Computed values

crystal, case, functional, remark, ratio of the proton's diffusivity to the deuteron's (at 100 °C), ratio of the proton's diffusivity to the deuteron's (at 200 °C), ratio of the proton's diffusivity to the deuteron's (at 300 °C), ratio of the proton's diffusivity to the deuteron's (at 400 °C)
interstitial H in amorphous In-Zn oxide (In:Zn = 1:2), 156-atom sample no. 3, r2SCAN + transition-state theory, a learned potential made the glass; not checked against measurements, 2.9, 2.3, 2.0, 1.8